Computed values

When Hf/N-terminated HfN(100) with adsorbed C₂H₆ is calculated with optB88-vdW//rev-vdW-DF2 (remark: the same calculation in rev-vdW-DF2 missed its lab check; the program warned about an electronic state), the E_ads (negative if bound) is -0.36 eV and the formation energy ΔEf with respect to gaseous CH₄ and H₂ is 0.36 eV.
We ran DFT-PBEsol on the step edge parallel to [11̄1] between (110) terraces of NiAl (Pm3̄m) (unreconstructed monatomic step, vicinal (4 3 1̄) surface, terrace width 8.2 Å, Al atom with coordination number 8 (cutoff 2.98 Å)) and found that its z − z_bulk (z along the outward normal of the vicinal surface) is -0.07 Å and its average relative bond-length change Δd/d_bulk is -0.8 %.